* monoclinic Hg2MgS3 (space group No. 9): HSE06 shortest Hg–neighbor distance in the first coordination shell 2.559 Å, d_max from Hg to its first coordination shell 2.564 Å
* monoclinic ZnHgCd2Se4 (space group No. 8): HSE06 shortest Hg–neighbor distance in the first coordination shell 2.651 Å, d_max from Hg to its first coordination shell 2.667 Å